DFT results

We ran r²SCAN ΔSCF on Hf-site Pt in monoclinic HfZrO₄ in No. 7 (polar orthorhombic phase, Hf and Zr in alternate (001) planes, charge -2, atom: O with 2 Zr at 2.06 to 2.10 Å and 1 Hf at 2.14 Å, 2.9 Å from the defect) (remark: such values missed their lab check) and found that its O 1s binding energy shift with respect to the corresponding site in the pristine bulk is -1.06 eV, its O 1s binding energy minus its site-averaged value in the defect-free lattice is -0.84 eV, its initial-state term of ΔE_B(O 1s) (defective minus perfect crystal, same site) is -0.90 eV and its final-state contribution to the O 1s core-level shift relative to the same site in the perfect crystal is -0.16 eV.

We ran HSE06+rVV10 on r²SCAN+rVV10 geometries on one Al atom on a free-standing 1H-WS₂ sheet with an isolated W vacancy (adsorption geometry, 80-atom sheet under periodic boundary conditions) (remark: the spin state depends on the k-mesh) and found that its highest occupied level relative to vacuum on the atom side is -6.01 eV and its LUMO energy relative to the vacuum level on the atom's side is -5.07 eV.

We ran RPBE//rev-vdW-DF2 on the reaction MoH(Cp)* → MoH* + (Cp)* on Si-terminated tetragonal MoSi2(112) (remark: no saddle, and the path may rise further; the top lies below the separated reactants or products) and found that its peak energy of the proposed reaction pathway with respect to the adsorbed reactant is 1.46 eV.

We ran DD-PBE0 on HSE06 geometries on C on N's site next to Ge on Si's site in β-Si3N4 in P63/m (charge 0, spin 1/2, on the N site with 3 Si at a mean 1.73 Å, about Cs symmetry, nucleus: C with 2 Si at 1.80 Å and 1 Ge at 1.86 Å, part of the defect and with the most spin) and found that its isotropic ¹³C hyperfine coupling constant is 62.9 MHz, its ¹³C anisotropic hyperfine parameter b (A∥ = a + 2b) is 67.3 MHz and its integrated spin magnetization in the atom's Voronoi volume is 0.743 electrons.

We ran DFT (PBEsol) on wurtzite-type Al₀.₇₅Sc₀.₂₅N with gallium substituted on 8.33% of the cation sites ((0001) film, biaxial strain ε = +2%, one quasi-random cation arrangement in an Al₃₂Sc₁₂Ga₄N₄₈ cell) (remark: the same calculation in r2SCAN+rVV10 missed its lab check) and found that its ε_xx^∞ (x ⊥ c) is 5.35 and its high-frequency dielectric constant parallel to the c axis is 5.66.

We ran binary-encounter-Bethe (BEB) theory on Hartree-Fock orbitals with an ωB97M-V threshold on gaseous IrI3 (name: iridium triiodide) (remark: not checked against measurements; its ionization threshold is unsure; Hartree-Fock's electronic state may differ from DFT's; a ground state's spin is unsure) and found that its electron-impact total ionization cross section (TICS) at 70 eV is 20.7 Å², its electron-impact total ionization cross section (TICS) at 100 eV is 19.2 Å², its electron-impact total ionization cross section (TICS) at 200 eV is 14.3 Å², its electron-impact total ionization cross section (TICS) at 500 eV is 8.05 Å² and its electron-impact total ionization cross section (TICS) at 1000 eV is 4.79 Å².

When the reaction [C2H6N]* + Ru(tmm)(CO)3 → [C2H6N]Ru(tmm)(CO)2* + CO (Ru(tmm)(CO)3 = tricarbonyl(trimethylenemethane)ruthenium) at a full inhibitor layer of bis(dimethylamino)dimethylsilane (bound by SiMe2(NMe2)2 → SiC4H12N* + C2H6N*; 1.3 per nm²) on bare C54-TiSi2(001) (1.57 nm² cell) is calculated with optB88-vdW//r²SCAN+rVV10 (remark: not checked against measurements; the slab has a lower form), the net reaction energy with reactants and products at infinite separation is 1.90 eV.

When AlH₂(CH₃)* → AlH₂* + CH₃* on Al-terminated θ-CuAl₂(001) is calculated with harmonic transition-state theory on r²SCAN+rVV10//rev-vdW-DF2 (remark: the same calculation in rev-vdW-DF2 missed its lab check on barriers), the 200 °C forward rate constant, log10(k/s⁻¹) is 6.8, the 300 °C forward rate constant, log10(k/s⁻¹) is 7.7, the 400 °C forward rate constant, log10(k/s⁻¹) is 8.3, the log10 of the site-normalized backward rate constant in s⁻¹ at unit coverages, 300 °C is 10.0 and the base-10 logarithm of the reactive sticking coefficient at 300 °C is 0.0.